Computed values

Q: What does DFT-HSE06 give for Ba2Sc2O5 (space group Pc)?
A: The calculated lowest direct bandgap is 3.07 eV and the calculated SOC-corrected band gap is 3.07 eV.

Q: What does DFT-r2SCAN give for HfSi2N4 (space group Pnma)?
A: The magnetization M is 0.00 μB per atom.

Q: What does DFT-HSE06 give for FeIn2CrO6 (space group R3)?
A: The calculated lowest direct bandgap is 3.45 eV, the ρ is 6.41 g/cm³ and the energy above the convex hull of competing phases is 53 meV atom⁻¹.

Task: estimate the DFT-r2SCAN result for LiAlSnSiN4 (space group P2_1/c).
Answer: cell volume per atom 11.3 Å³ per atom

Task: estimate the r²SCAN+rVV10 result for the (0001) face of Bi3Sc3Mo2Se13 (space group P312).
Answer: surface energy γ 0.14 J/m2

Q: What does a fit to the RPA's screening (on r²SCAN's bands) give for LiSr3YMg7N8 (space group P3m1)?
A: The range-separation parameter μ is 1.31 Å⁻¹.

Q: What does DFT-r2SCAN give for the (001) face of Cs2W2O7 (space group P-1)?
A: The ionization potential (IP) is 6.72 eV.

Q: What does DFT-r2SCAN give for Rb3SrIO6 (space group R-3c)?
A: The ρ is 4.48 g/cm³, the energy above the convex hull of competing phases is -17 meV atom⁻¹ and the cohesive energy of the solid is 3.62 eV per atom.